First-principles data

compound; symmetry; functional; remark; result; lab value
NbO2; I41/amd; DFT (PBE); without LO-TO splitting; highest optical phonon frequency at Γ 521 cm^-1; -
Ti2SSe3; P3m1; PBE+D3(BJ); -; "lattice constant a 3.445 Å; unit-cell parameter c 11.59 Å; theoretical density 5.084 g cm⁻³; ⟨dNN⟩ 2.496 Å"; -
TiAgAl2; #123; EAM (force field); doubtful: it relaxed to a cell whose proportions differ from the given one's by over 8%; "Hill shear modulus 22.20 GPa; Young's modulus (Voigt–Reuss–Hill average) 61.18 GPa; elastic stiffness constant C11 108.7 GPa; elastic stiffness constant C12 85.26 GPa; elastic stiffness constant C13 70.93 GPa; elastic stiffness constant C33 90.64 GPa"; -
wurtzite AlP; P63mc; rev-vdW-DF2; -; bulk modulus B0 83 GPa; AlP (F-43m): bulk modulus 95 GPa